Computed values

* rock-salt CaSe (Fm-3m): r2SCAN+rVV10 calculated density 3.83 g/cm3, E_hull (compound itself excluded from the hull) -394 meV atom⁻¹, cohesion energy 4.79 eV atom⁻¹; vs observed: density = 3.82 g/cm³, cohesive energy = 191 kcal/mol, or 4.14 eV per atom (298 K)
* LuBi(BO₃)₂ (No. 148): r2SCAN+rVV10 incompressibility 148 GPa
* K₂NaInAs₂ (No. 72): HSEsol magnetic moment 0.00 μ_B/atom
* (0001)-oriented Ba₄Nb₂O₉ surface (No. 176): r2SCAN depth of the valence band maximum below the vacuum level in semilocal DFT 3.47 eV, EA (semi-local DFT) -0.65 eV
* LiPbI₃ (No. 147): r2SCAN E_f -0.99 eV atom⁻¹
* (001)-oriented Y₅Ir₂O₁₂ surface (No. 12): r2SCAN surface energy σ 1.11 J m⁻²
* KZnScTe3 (Cmcm), (010) surface: r2SCAN E_vac − E_VBM 3.17 eV
* TaRu₇ (No. 187), interstitial F atom (Fᵢ): r2SCAN E_b of one added F atom -1.43 eV, ΔV on adding one F atom 13.3 Å^3, Δμ_tot of the cell upon incorporation of a single F atom 0.00 μ_B
* (010)-oriented BiCu₃S₄ surface (No. 31): the study of adsorption in BEEF-vdW (on RPBE's structures) BEEF-vdW ensemble uncertainty in the H adsorption energy 0.13 eV, BEEF-vdW ensemble standard deviation of the CH₃ adsorption energy 0.15 eV, σ_BEEF-vdW(ΔE_ads(H) − ΔE_ads(CH₃)) 0.05 eV
* Sr₂Pt₃ (No. 64): r2SCAN E_f -0.94 eV atom⁻¹
* ZnSe, neutral missing Se atom (v_{Se}), Se-rich growth conditions: r2SCAN E_form 3.95 eV
* (101)-oriented TiVC₂ surface (No. 12): r2SCAN surface energy σ 1.50 J m⁻²
* Rb₂CdSnTe₄ (No. 121), neutral missing Sn atom (v_{Sn}), Sn-rich growth conditions: r2SCAN+rVV10 E_form 2.63 eV
* RbBaMn₄As₄ (No. 123): r2SCAN magnetic moment 0.00 μ_B/atom
* Sc2Mo3O12 (Pbcn): an optimally tuned hybrid with spin-orbit coupling calculated VBM–CBM gap 6.34 eV
* MgAl₂Se₄ (No. 166): r2SCAN E_f -1.14 eV atom⁻¹